Computed values

compound, symmetry, theory, D(E) averaged from about 0.4 eV below to about 0.4 eV above E_F [states/eV per atom]
Zr8C4O, P-4m2, r²SCAN-L, 0.514